compound; symmetry; case; method; remark; result
slab model of the orthorhombic Pca21 Hf₀.₅Zr₀.₅O₂ (011) surface (free-standing, 12 cation layers); -; polar axis c, Hf and Zr in alternate planes, with 1 × (F⁻ added on the positive face and O replaced by F on the negative face) per 37 Å² cell; r2SCAN+rVV10; not checked against measurements; "change from the bulk in the spacing between cation layers 7 and 8 (counted from the polarization's positive face) -0.4 %; change from the bulk in the spacing between cation layers 8 and 9 (counted from the polarization's positive face) 0.8 %; change from the bulk in the spacing between cation layers 9 and 10 (counted from the polarization's positive face) -1.2 %; change from the bulk in the spacing between cation layers 10 and 11 (counted from the polarization's positive face) 4.2 %; change from the bulk in the spacing between cation layers 11 and 12 (counted from the polarization's positive face) -9.4 %"
TiO₂ (anatase, 16 f.u.) with La on 1 of the Ti sites and 1 H in interstitial positions; -; lowest arrangement found, stress-free, space group Pm, the ideal anatase cell's axes a ≤ b; r2SCAN+rVV10; not checked against measurements; "lattice constant a 3.777 Å; lattice constant b 3.787 Å; lattice constant c 10.007 Å; volume per formula unit 35.79 Å³; largest deviation of a cell angle from 90° 0.4 degrees"
a-InGaZnO (In:Ga:Zn = 3:1:1); -; O atom (bonded to 2 Ga at 1.78 to 1.80 Å), defect-free, quenched sample 3; r2SCAN with semicore states; "such values missed their lab check; a learned potential made the glass; the sign means little, as η is near 1"; quadrupole coupling C_Q of ¹⁷O -5.15 MHz
amorphous In-Zn-O with In:Zn = 5:1; -; "In atom (bonded to 6 O; 3.84 Å from the defect) at an O vacancy (charge 0; the missing O was bonded to 4 In; nearest metals In at 2.1 Å, In at 2.2 Å, In at 2.6 Å, In at 2.7 Å and Zn at 3.3 Å)"; r2SCAN meta-GGA; "not checked against measurements; a learned potential made the glass; the structure isn't a minimum in HSE06; with the core hole its sign may differ"; "initial-state In 1s binding-energy shift (relative to its element's mean in the defect-free film) -0.18 eV; initial-state In 1s binding-energy shift (relative to the same atom without the defect) -0.02 eV"
BaPdAs2; Cmcm; r2SCAN structure, axes c < a < b; r2SCAN meta-GGA; -; ballistic conductance per area (across the (111) plane) 0.384 ×10¹⁵ S/m²
reaction Ru(cymene)* + O* → Ru* + cyclo[C(CH(CH3)2)CHCHC(CH3)(O)CHCH]* on Ru(10-15); -; cymene: p-cymene; r2SCAN+rVV10//rev-vdW-DF2; this method puts whole depositions too far uphill; reaction energy (each species adsorbed separately) 1.70 eV
stepped 4H-SiC(0001) surface with bilayer steps, H-terminated except at the reaction site; -; "reaction SiCl2(g) → SiCl2* (addition to dangling bonds; the Si atom bridges the two sites) at two neighbouring atoms of a step's edge (bare C and bare C), 2.62 nm² cell"; HSE06-D3(BJ)//r2SCAN+rVV10; "not checked against measurements; other bonds change too"; reaction energy (from the separated reactants to the product) -3.01 eV
second activated complex formed as H₃PO₄ breaks the Si–N bond of Si(NH₂)₃–NHSi(OH)₃ (a cluster mimicking silicon nitride) in aqueous medium; -; "3 further explicit waters, etchant at 1 mol/L, associative path; at this point: H transfer"; ωB97M-V/SMD//B3LYP-D4; -; "Si-N Wiberg bond order (bond to the leaving group) 0.60; intrinsic atomic orbital charge on the central Si 1.75 e; intrinsic atomic orbital charge on the leaving N -1.07 e"
gas-phase ion-pair formation e⁻ + WEtF5 → WEtF4⁺ + F⁻ + e⁻; -; -; B2GP-PLYP-D3(BJ)//ωB97X-D3(BJ); not checked against measurements; thermochemical threshold energy at 0 K 9.07 eV
an O vacancy holding one H in amorphous In-Ga oxide (In:Ga = 2:1); -; mean over sites; HISS; "a learned potential made the glass; not checked against measurements; leaves out levels buried in the valence band, so may be too shallow; some of its traps are shallow in r2SCAN, and may ionise in a larger cell"; filled Kohn-Sham defect level relative to the conduction band minimum (charge -1) -1.17 eV
clean C54 TiSi₂(001) surface; -; "surface Ti atom (bonded to H and 8 Si, and to C and Ga of the adsorbate; 0.1 Å above the adsorbate-free surface's top heavy atom) beside intact adsorbed GaMe3, coverage 0.64 per nm²"; r2SCAN on r2SCAN+rVV10 geometries; "the thin slab distorts; the surface is metastable, as it has a lower form; at best metastable, as a reacted form is lower"; "Bader charge of Ti (ground state) 1.29 e; Bader charge of Ti (with the core hole, counting its charge) 0.89 e"
amorphous In-Ga-Zn oxide (In:Ga:Zn = 3:2:1); -; "In atom (bonded to 5 O; 3.49 Å from the defect) at interstitial H (charge +1; as a hydroxyl; nearest metals Ga at 2.4 Å, Ga at 2.7 Å, In at 2.8 Å, Ga at 3.1 Å and Ga at 3.4 Å)"; r2SCAN meta-GGA; "not checked against measurements; a learned potential made the glass; without the cell's charged background, about 0.2 eV higher per unit of positive charge; with the core hole its sign may differ"; "initial-state In 1s binding-energy shift (relative to its element's mean in the defect-free film) 0.51 eV; initial-state In 1s binding-energy shift (relative to the same atom without the defect) -0.01 eV"